Calculated properties

Pd2SnS12 (P-1) | r2SCAN+rVV10 | calculated minimum direct band gap: 1.17 eV
AuRhO2 (R-3m) | r2SCANh | calculated minimum direct band gap: 2.29 eV | density: 10.94 g/cm^3 | energy above the convex hull of competing phases: 8 meV per atom
Ag(BF4)F (P4/n) | r2SCANh | calculated minimum direct band gap: 2.27 eV | density: 4.02 g/cm^3 | energy above the convex hull of competing phases: -48 meV per atom
barium monoferrite (BaFe2O4) (P63) | HSE06 hybrid DFT | calculated minimum direct band gap: 4.62 eV
Mg4SnO5 (Cmcm) | r2SCAN+rVV10 | calculated minimum direct band gap: 2.28 eV
diamond-cubic germanium (Fd-3m) | HSE06 hybrid DFT | calculated minimum direct band gap: 0.77 eV
CTeO5 (C2/c) | r2SCAN+rVV10 | calculated minimum direct band gap: 2.18 eV
ZnMn2S3 (Cmc21) | HSE06 hybrid DFT | calculated minimum direct band gap: 3.87 eV
GdCuCr4S8 (F-43m) | HSE06 hybrid DFT | calculated minimum direct band gap: 2.29 eV
Bi2CuInO6 (P1) | r2SCAN+rVV10 | calculated minimum direct band gap: 1.07 eV
Cu2Ni5O8 (P4/mnc) | r2SCAN+U | calculated minimum direct band gap: 0.91 eV
ordered Ga0.5Al0.5I2 (P21/c) | HSE06 hybrid DFT | calculated minimum direct band gap: 3.88 eV | density: 3.60 g/cm^3 | energy above the convex hull of competing phases: -22 meV per atom
Li4IrO4 (I4/m) | r2SCANh | calculated minimum direct band gap: 2.31 eV | density: 5.06 g/cm^3 | energy above the convex hull of competing phases: 16 meV per atom
Cs10CrO5(N3)5F (P1) | HSE06 hybrid DFT | calculated minimum direct band gap: 1.65 eV | calculated band-gap energy (incl. SOC): 1.65 eV
NiTeO4 (Pnc2) | PBE0 | calculated minimum direct band gap: 3.51 eV | density: 6.44 g/cm^3
CaReO3 (R-3c) | HSE06 hybrid DFT | calculated minimum direct band gap: 2.79 eV